Simulation summary

tetragonal aluminium monoxycarbide (Al2CO) [P-4m2] by AM05 => atomic volume 11 Å^3/atom